ωB97M-V//r2SCAN+rVV10 gives (cyclopentadienyl)tris(dimethylamido)hafnium adsorbed on a full inhibitor layer of iodoethane (bound by EtI → C2H5* + I*; 1.7 per nm²), less one molecule per cell, on amorphous HfO2 with 6.7 OH per nm² (1.19 nm² cell) (remark: not checked against measurements; one patch of a glass that a learned potential made) a molecular E_ads, negative for exothermic adsorption of -1.52 eV.

rev-vdW-DF2//r2SCAN+rVV10 predicts that bis(cyclopentadienyl)ruthenium adsorbed on a full inhibitor layer of acetylacetone (enol) (bound by Hacac → C5H7O2* + ½ H2; 2.5 per nm²) on bare Ru(0001) (1.57 nm² cell) (remark: not checked against measurements) has a molecular E_ads, negative for exothermic adsorption of -0.71 eV.

optB88-vdW//r2SCAN+rVV10 predicts that RuO4 adsorbed on (2×1) oxygen-covered Mo(110) surface (½ ML in threefold sites) (cell footprint 1.12 nm²) (remark: not checked against measurements; includes a rearrangement of the surface; the adsorbed molecule has a nearly broken bond) has a molecular E_ads, negative for exothermic adsorption of -6.40 eV.

r2SCAN+rVV10 gives (cyclopentadienyl)tris(dimethylamido)hafnium adsorbed on clean Cu(111) surface (cell footprint 0.88 nm²) (remark: crowded by its periodic images) a molecular E_ads, negative for exothermic adsorption of -1.37 eV.

ωB97M-V//r2SCAN+rVV10 predicts that tetrakis(dimethylamido)hafnium adsorbed on a full inhibitor layer of aniline (bound by aniline + OH* → C6H6N* + H2O; 4.5 per nm²) on amorphous Al2O3 with 7.2 OH per nm² (1.11 nm² cell) (remark: not checked against measurements; one patch of a glass that a learned potential made; the slab has a lower form) has a molecular E_ads, negative for exothermic adsorption of -0.82 eV.

ωB97M-V//r2SCAN+rVV10 gives bis(cyclopentadienyl)ruthenium adsorbed on methylated amorphous SiO₂ as a model for SiOCH, with 2.8 Si–CH₃ nm⁻² and 1.4 OH nm⁻² (cell footprint 1.45 nm²) (remark: not checked against measurements; one patch of a glass that a learned potential made; the slab may have a lower form) a molecular E_ads, negative for exothermic adsorption of -0.82 eV.

r2SCAN+rVV10 gives hexamethyldisilazane adsorbed on clean W(110) surface (cell footprint 1.13 nm²) a molecular E_ads, negative for exothermic adsorption of -1.02 eV.

optB88-vdW//r2SCAN+rVV10 predicts that tricarbonyl(2,3-dimethylbutadiene)ruthenium adsorbed on a full inhibitor layer of acetic acid (bound by AcOH + NH2* → C2H3O2* + NH3; 4.3 per nm²), less one molecule per cell, on amorphous Si3N4 with 4.3 NH2 and 4.3 NH per nm² (1.16 nm² cell) (remark: not checked against measurements; one patch of a glass that a learned potential made; the slab has a lower form) has a molecular E_ads, negative for exothermic adsorption of -0.95 eV.

rev-vdW-DF2//r2SCAN+rVV10 gives MoCl5 adsorbed on a full inhibitor layer of acetic acid (bound by AcOH → C2H3O2* + ½ H2; 5.6 per nm²), less one molecule per cell, on bare TiN(100) slab (cell footprint 1.78 nm²) (remark: not checked against measurements) a molecular E_ads, negative for exothermic adsorption of -2.80 eV.

r2SCAN+rVV10 predicts that butylphosphonic acid adsorbed on wurtzite CoO(0001) with 5.7 bridging OH per nm² (a model of cobalt's native oxide) (1.40 nm² cell) (remark: not checked against measurements) has a molecular E_ads, negative for exothermic adsorption of -2.22 eV.

r2SCAN+rVV10 gives tetrakis(dimethylamido)hafnium adsorbed on a full inhibitor layer of (dimethylamino)trimethylsilane (bound by SiMe3(NMe2) + H* → SiC3H9* + C2H7N; 2.7 per nm²), less one molecule per cell, on amorphous MoO3 with 4.1 OH per nm² (a model of molybdenum's native oxide) (1.46 nm² cell) (remark: not checked against measurements; one patch of a glass that a learned potential made) a molecular E_ads, negative for exothermic adsorption of -1.55 eV.